Computed values

disodium telluride in Fm-3m, -1.6% strain applied along the [110] axis | PBEsol | ρ: 3.060 g/cm³ | mean nearest-neighbour (NN) spacing: 3.115 Å | distance from tellurium to the closest atom in its first coordination shell: 3.115 Å | longest Te–neighbour distance in the first coordination sphere: 3.140 Å | strain averaged over the two transverse directions: 0.420 % [experimental value: unstrained Na2Te (Fm-3m): density = 2.9 g/cm³]